Q: What does HSE06 give for B(C)–V(C) in 3C-SiC (F-43m, #216) (3C polytype, charge 0, spin 1/2, about Cs symmetry, nucleus: Si with 2 C at 1.86 to 1.87 Å and 1 B at 1.92 Å, 3.0 Å from the atom with the most spin) (remark: the isotropic part lacks core polarization)?
A: The principal ²⁹Si hyperfine value (smallest in size) is -84.2 MHz, the principal ²⁹Si hyperfine value (middle in size) is -86.5 MHz and the principal ²⁹Si hyperfine value (largest in size) is -124 MHz.